Calculated properties

| formula | space group | theory | mean atomic volume [Å3/atom] |
|---|---|---|---|
| Be3CdTe4 | No. 215 | PBEsol | 25 |